Pb$_2$CuO$_2$Cl$_2$ in I4/mmm, No. 139 / PBEsol / calculated band gap: 0.00 eV
Sr$_2$Ti$_2$O$_5$ in Pmmm, No. 47 / PBEsol+DMFT / largest lasting moment of a d shell in the paramagnet: 0.323 μB / largest instantaneous moment of a d shell: 1.311 μB / mass enhancement of the quasiparticles: 1.518
Hf4NbWN6 in Amm2 / PBEsol / lowest optical phonon at the zone centre (negative if imaginary): 125.4 cm⁻¹
C$_6$Br$_2$N$_4$S$_2$ in P2$_1$/c, No. 14, 6 GPa / HSE06+D3 / calculated band gap: 1.32 eV
BaGa$_2$GeO$_6$ in R$\bar{3}$, No. 148, ordered, space group R$\bar{3}$, 67% unlike pairs / HSE06 / lattice constant a: 5.052 Å / lattice constant c: 18.72 Å / density: 5.361 g/cm³ / mean distance to the nearest neighbour: 1.995 Å
CuNCO in Cmcm, at 8 GPa / rev-vdW-DF2 / bulk modulus: 85 GPa
Pb$_4$GeS$_2$Se$_3$ in R$\bar{3}$m, No. 166 / r²SCAN / calculated band gap: 0.53 eV
RuCoNi$_2$Si$_8$ in R$\bar{3}$m, No. 166, 6 GPa / PBEsol+DMFT / calculated band gap: 0.00 eV
CaSbAsO$_6$ in P$\bar{3}$1m, No. 162, lattice parameters set to SrSbAsO$_6$ values / mBJ / mean electron mass: 0.73 electron masses
ZnPbO$_3$ in R32, No. 155 / HSEsol / calculated smallest direct gap: 1.358 eV
WV$_3$S$_4$Te$_4$ in P$\bar{6}$m2, No. 187 / rev-vdW-DF2 / density of states within about 0.4 eV of the Fermi level: 0.616 states/eV per atom / spin polarisation near the Fermi level: -13.49 % / largest spin moment on one atom: 0.750 μB
Cr$_3$Ni in Pm$\bar{3}$n, No. 223, (001) plane strained biaxially by +1%, remaining dimensions unchanged / PBEsol / calculated band gap: 0.00 eV